Simulation summary

Task: estimate the r2SCAN+D3(BJ) result for Pt3NbTaS2Se8 [Cm].
Answer: calculated electronic band gap 0.00 eV

Q: What does r2SCAN give for a (100) surface slab of PdK2S2 (about 9 Å thick, with sodium in place of the outermost potassium)?
A: The calculated electronic band gap is 0.00 eV.